With transition-state theory on r²SCAN+rVV10, we obtain for the etch step (*Si)2GeF2 + HF(g) → (*Si)GeF3 + *SiH (HF breaking the Ge-Si back bond; once the site has reacted with 1 F2; Ge in place of the reacting Si atom) on dimer-reconstructed Si(100)-(2×1) surface with each dimer atom capped by one F (surface area of 1.18 nm² per cell) (remark: this method missed its lab check on barriers) a log10 of the pseudo-first-order rate constant in s⁻¹ per free site, from the gas at 1 Torr and 25 °C of -18.3, a log10 of the pseudo-first-order rate constant in s⁻¹ per free site, from the gas at 1 Torr and 250 °C of -9.3, a log10 of the pseudo-first-order rate constant in s⁻¹ per free site, from the gas at 1 Torr and 600 °C of -4.3, a log10 of the unimolecular rate constant in s⁻¹ at 25 °C, adsorbed state to transition state of -14.7, a log10 of the unimolecular rate constant in s⁻¹ at 250 °C, adsorbed state to transition state of -3.1 and a log10 of the unimolecular rate constant in s⁻¹ at 600 °C, adsorbed state to transition state of 3.0.

Calculations on the reaction O-HfCl3* + H2O → O-HfCl2(OH)* + HCl (co-reactant's ligand exchange; following O-H* + HfCl4 → O-HfCl3* + HCl; the grafted Hf is bonded to one O and one OH of the surface) on α-cristobalite SiO2(101) with 4.9 single silanols per nm² (1.63 nm² cell) with transition-state theory on HSE06-D3(BJ)//r²SCAN+rVV10 (remark: r2SCAN+rVV10 missed its lab check on barriers; the products lie above the transition state) yield a lg(r/s⁻¹) per free surface site, gas → TS, 1 Torr, 200 °C of 2.1, a lg(r/s⁻¹) per free surface site, gas → TS, 1 Torr, 300 °C of 2.3, a lg(r/s⁻¹) per free surface site, gas → TS, 1 Torr, 400 °C of 2.4, a log10 of the rate coefficient in s⁻¹ for crossing the barrier out of the adsorbed state at 100 °C of 0.9, a log10 of the rate coefficient in s⁻¹ for crossing the barrier out of the adsorbed state at 200 °C of 3.6 and a log10 of the rate coefficient in s⁻¹ for crossing the barrier out of the adsorbed state at 300 °C of 5.4.